Computed values

At the rev-vdW-DF2//r²SCAN+rVV10 level, pyridine adsorbed on bare α-Al2O3(1-102) (intact molecule, surface coverage 0.82 nm^-2) shows an electronic adsorption energy ΔE_ads, exothermic negative of -1.65 eV.
At the rev-vdW-DF2//r²SCAN+rVV10 level, Ta(NtBu)(NEt2)3 adsorbed on hydroxylated β-Ga2O3(010), with 5.8 terminal OH and 5.8 bridging OH per nm² (intact molecule, surface coverage 0.49 nm^-2) (remark: not checked against measurements; at best metastable, as a reacted form is lower in r2SCAN+rVV10) shows an electronic adsorption energy ΔE_ads, exothermic negative of -0.98 eV.